First-principles data

* antifluorite rubidium(I) oxide in No. 225: HSE formation energy -0.9 eV per atom; vs experiment: formation enthalpy = -1.199 eV/atom
* hexagonal strontium nickelate: r2SCAN+U formation energy -1.9 eV per atom
* Ba5Nb4S15 in No. 194: HSEsol formation energy -1.6 eV per atom
* La3O2NBr2 in No. 156: r2SCAN+rVV10 formation energy -2.8 eV per atom
* SrFe2S3 in No. 6: r²SCAN formation energy -1.1 eV per atom
* Zr2Ni2AlSb in No. 160: r²SCAN formation energy -0.8 eV per atom
* ZrMn6Sn4As2 in No. 191: r²SCAN formation energy -0.2 eV per atom
* A15 triniobium germanide in No. 223: r²SCAN formation energy -0.3 eV per atom
* WRhB in No. 63, no spin: r²SCAN formation energy -0.3 eV per atom
* CuIrO2 in No. 166: r²SCAN formation energy -0.6 eV per atom
* PuNi3-type ThFe3 in No. 166: r²SCAN formation energy 0.1 eV per atom
* KNiP3O9 in No. 146: r²SCAN formation energy -2.2 eV per atom